Computed values

At the r2SCAN meta-GGA level, boron monoarsenide in F-43m shows a QTAIM atomic charge of As surrounded by 4 B of -0.21 e and a QTAIM atomic charge of B surrounded by 4 As of 0.21 e.

According to r2SCAN meta-GGA, a complex of Te at the As position and As on the Ga site (Te_As–As_Ga) in zinc-blende gallium monoarsenide in F-43m (charge state +1) has an As Bader charge (one atom, 1.7 Å from the defect center) of 0.08 e, a mean Bader charge per atom for 3 As atoms lying 2.7 Å from the defect center of -0.49 e, a mean Bader charge per atom for 3 Ga atoms lying 3.9 Å from the defect center of 0.65 e, a mean Bader charge per atom for 4 Ga atoms lying 4.0 Å from the defect center of 0.67 e, a mean Bader charge per atom for 3 Ga atoms lying 4.3 Å from the defect center of 0.67 e and a mean Bader charge per atom for 2 As atoms lying 4.6 Å from the defect center of -0.66 e.

According to r2SCAN meta-GGA, a complex of a missing Ga atom and S at the As position (v_Ga–S_As) in CuAu-I ordered InGaAs2 in P-4m2 (In and Ga in alternate (001) planes (the real alloy is mostly random), charge -2, atom: As with 1 Ga at 2.43 Å and 2 In at 2.59 Å, 2.2 Å from the defect) has a ground-state partial charge on arsenic from Bader analysis of -0.53 e and a change in As Bader charge relative to the perfect crystal of 0.16 e.

According to r2SCAN meta-GGA, a complex of a missing Al atom and Te at the As position (v_Al–Te_As) in B3 aluminium arsenide (charge state -2) has a mean Bader charge per atom for 3 As atoms lying 2.8 Å from the defect center of -1.81 e, a mean Bader charge per atom for 3 Al atoms lying 3.2 Å from the defect center of 1.97 e, a mean Bader charge per atom for 6 Al atoms lying 4.1 Å from the defect center of 1.97 e and a mean Bader charge per atom for 3 Al atoms lying 4.9 Å from the defect center of 1.97 e.